First-principles data

Within r²SCAN+SOC, Pt₃Cu₂ (space group P4/m) (remark: doubtful: it includes the strain energy of another functional's geometry) is found to have a formation enthalpy of -0.11 eV per atom.

Within PBE0, a neutral S vacancy (site 4 of 8) in HfSnS4 (space group P3m1) (48-atom cell) is found to have a theoretical largest spacing between adjacent energy levels near the Fermi level of 1.990 eV and a theoretical HOMO-LUMO energy gap ΔE_HL of 1.990 eV.

The (100) surface of Hf₂CoSn (space group P2₁/m) (film thickness 10.9 Å) was studied in r²SCAN, where its E_vac − E_F equals 4.33 eV.

HfTaC₂ (space group P3m1) was studied in AM05, where its density of states within about 0.4 eV of the Fermi energy equals 0.249 states/eV per atom.

A neutral As vacancy (site 3 of 4) in In2PAs (space group P3m1) (48-atom cell) was studied in r²SCAN+D3(BJ)-ATM, where its max. atomic spin moment m_s equals 0.091 μB.

The (010) surface of KCl2 (space group C2/m) (8.6 Å film) was studied in r²SCAN, where its EA equals 4.11 eV.

Within GGA-PBEsol, the (112̄0) surface of Ti₄Ru (space group R3̄m) (film thickness 8.8 Å) is found to have a surface energy per unit area of 2.22 J m-2.

CdCuSi2P4 (space group I-4) was studied in r²SCAN, where its bulk modulus equals 90 GPa.

Within HISS, a (0001) film of Ti₄In₃ (thickness ≈ 12 Å, indexed as {0001} in the underlying hexagonal cell) is found to have an E_vac − E_F of 4.26 eV.

Within optB86b-vdW, Ge₇S₃SeTe₃ (space group P1) is found to have a theoretical HOMO-LUMO energy gap ΔE_HL of 0.018 eV.

Al₅P₂As₂Sb (space group R3m) was studied in HSE06, where its theoretical largest spacing between adjacent energy levels near the Fermi level equals 0.933 eV and its theoretical HOMO-LUMO energy gap ΔE_HL equals 0.933 eV.

The (101) surface of NaTlO2 (space group I41/amd) (12.8 Å film) was studied in HSE06, where its theoretical direct band gap equals 2.330 eV.